Simulation summary

La2SbO5F (P21/c) | DFT-r2SCAN | hole mass (along b): 4.1 m_e | hole mass (at 7° from the normal to the ab plane): 5.6 m_e | hole mass (at 7° from a): 14 m_e
ScTaV2O6 (R3, rhombohedral) | r2SCAN+U | hole mass (in the ab plane): 8.8 m_e | hole mass (along c): 3.0 m_e
CsCaInS3 (Cmcm, orthorhombic) | r2SCAN+rVV10 | hole mass (along a): 0.58 m_e | hole mass (along b): 6.9 m_e | hole mass (along c): 38 m_e
KYI4 (C2/m, monoclinic) | r2SCAN+rVV10 | hole mass (along b): 0.61 m_e | hole mass (at 27° from the normal to the ab plane): 1.8 m_e | hole mass (along [10−1]): 16 m_e
MgAl2TeO6 (C2/c, monoclinic) | DFT-r2SCAN | hole mass (at 24° from [101]): 1.5 m_e | hole mass (along b): 5.2 m_e | hole mass (at 10° from [10−1]): 6.9 m_e
SrPb2HgF8 (Pmmm, orthorhombic) | DFT-r2SCAN | hole mass (along b): 2.3 m_e | hole mass (along c): 3.6 m_e | hole mass (along a): 8.2 m_e
C28H46Ni (P-1, triclinic) | r2SCAN+rVV10 | hole mass (at 2° from [1−10]): 6.8 m_e | hole mass (at 8° from c): 17 m_e
Tl3Y3NpS8 (R-3m, rhombohedral) | r2SCAN+rVV10 | hole mass (in the ab plane): 0.71 m_e | hole mass (along c): 0.24 m_e
NaLi2GdBi2 (P-3m1) | DFT-r2SCAN | hole mass (in the ab plane): 1.1 m_e | hole mass (along c): 0.12 m_e
KNaYCl5 (C2/c) | r2SCAN+rVV10 | hole mass (at 8° from [10−1]): 1.3 m_e | hole mass (along b): 11 m_e | hole mass (at 17° from [101]): 11 m_e
PbZr(PO4)2 (C2/m, monoclinic) | DFT-r2SCAN | hole mass (at 11° from [10−1]): 1.8 m_e | hole mass (along b): 3.3 m_e | hole mass (at 5° from [101]): 5.0 m_e
La2Bi2O7 (P21, monoclinic) | DFT-r2SCAN | hole mass (along b): 5.9 m_e | hole mass (at 20° from [10−1]): 38 m_e | hole mass (at 11° from [101]): 47 m_e
Ba4PaRu3O12 (Cm, monoclinic) | DFT-r2SCAN | hole mass (along b): 2.3 m_e | hole mass (at 6° from c): 9.6 m_e | hole mass (at 6° from the normal to the bc plane): 32 m_e
gibbsite aluminum hydroxide | r2SCAN+rVV10 | hole mass (at 13° from the normal to the bc plane): 11 m_e | hole mass (along b): 12 m_e | hole mass (at 13° from c): 14 m_e
Li3Tl2I5 (C2/m, monoclinic) | r2SCAN+rVV10 | hole mass (along b): 0.61 m_e | hole mass (at 15° from [101]): 0.68 m_e | hole mass (at 6° from [10−1]): 0.98 m_e
Bi2Cu2O2SeS (P4mm, tetragonal) | DFT-r2SCAN | hole mass (in the ab plane): 0.89 m_e | hole mass (along c): 2.6 m_e
Nd2O2(CO3) (neodymium oxycarbonate) (Cmcm, orthorhombic) | DFT-r2SCAN | hole mass (along c): 1.2 m_e | hole mass (along b): 2.3 m_e | hole mass (along a): 3.0 m_e
Tl2B2S5 (Cmcm, orthorhombic) | r2SCAN+rVV10 | hole mass (along b): 0.75 m_e | hole mass (along a): 1.2 m_e | hole mass (along c): 3.0 m_e
Ba3AgNb2O9 (C2/m, monoclinic) | DFT-r2SCAN | hole mass (at 21° from [101]): 0.93 m_e | hole mass (along b): 1.1 m_e | hole mass (along [10−1]): 20 m_e
Mn3Al4Cr2O12 (C2/m, monoclinic) | r2SCAN+U | hole mass (along b): 11 m_e | hole mass (at 9° from c): 29 m_e
CaGe3Se4 (Pm, monoclinic) | r2SCAN+rVV10 | hole mass (at 15° from a): 0.15 m_e | hole mass (along b): 0.25 m_e | hole mass (at 15° from the normal to the ab plane): 0.29 m_e
BaUCl6 (R-3, rhombohedral) | r2SCAN+U | hole mass (in the ab plane): 27 m_e | hole mass (along c): 38 m_e
CuPdP2O7 (C2/c) | DFT-r2SCAN | hole mass (at 5° from c): 2.3 m_e | hole mass (along b): 12 m_e | hole mass (at 5° from the normal to the bc plane): 14 m_e
CdMn2Cl6 (C2/m) | r2SCAN+U+rVV10 | hole mass (along b): 0.85 m_e | hole mass (along c): 8.4 m_e